Simulation summary

DFT-r2SCAN run on monoclinic K8(O2)(PO4)2 (space group C2/m) finished: total magnetic moment per atom = 0.0 μB per atom
vdW-DF-cx run on rhombohedral zirconium chloride (ZrCl) (space group R-3m) finished: total magnetic moment per atom = 0.0 μB per atom
r2SCAN+rVV10 run on orthorhombic cesium copper chloride (CsCu2Cl3) (space group Cmcm) finished: total magnetic moment per atom = 0.0 μB per atom
DFT-r2SCAN run on Ni4CdAs2 (space group P42/mnm) finished: total magnetic moment per atom = 0.0 μB per atom
DFT-PBE run on tetragonal lanthanum thorium nitride (La2ThN3) (space group I4/mmm) finished: total magnetic moment per atom = 0.0 μB per atom
DFT-r2SCAN run on tetragonal Hf-Ir-Pt compound HfIr2Pt (space group P4/mmm) finished: total magnetic moment per atom = 0.0 μB per atom
DFT-r2SCAN run on trigonal lanthanum thorium nitride (LaTh3N5) (space group P3m1) finished: total magnetic moment per atom = 0.0 μB per atom
DFT-PBE run on C15 ScIr2 (space group Fd-3m) finished: total magnetic moment per atom = 0.0 μB per atom
DFT-r2SCAN run on Ti4Nb2Ga2C5 (space group P-3m1) finished: total magnetic moment per atom = 0.0 μB per atom
DFT-r2SCAN run on tetragonal ThSi2PoO8 (space group I-4m2) finished: total magnetic moment per atom = 0.0 μB per atom
DFT-r2SCAN run on CaHPO4 (space group P-1) finished: total magnetic moment per atom = 0.0 μB per atom
DFT-r2SCAN run on rhombohedral erbium copper hydride (ErCuH) (space group R-3m) (remark: 4f moments left out) finished: total magnetic moment per atom = 0.0 μB per atom
r2SCAN+rVV10 run on trigonal BaPbTeO6 (space group P312) finished: total magnetic moment per atom = 0.0 μB per atom
DFT-r2SCAN run on KLi2As (space group P63/mmc) finished: total magnetic moment per atom = 0.0 μB per atom
DFT-r2SCAN run on monoclinic U2SiSb (space group C2/m) (remark: the magnetic order is undecided) finished: total magnetic moment per atom = 0.0 μB per atom
DFT-r2SCAN run on cubic calcium lutetium oxide (CaLu2O4) (space group Fd-3m) finished: total magnetic moment per atom = 0.0 μB per atom